Simulation summary

Calculations on BiGeTeO6 (P-31c) with HSE06 hybrid DFT yield a theoretical band gap Eg of 0.96 eV.